{"compound": "AlMo", "space_group": "No. 65", "method": "r2SCAN meta-GGA", "atomic volume [Å^3/atom]": 15.1}